Computed values

r2SCAN+U gives Bi2CoGaO6 (space group #8) an energy above the convex hull of 46 meV/atom, a mass per unit volume of 8.10 g/cm³ and a formation energy with SOC of -1.412 eV per atom.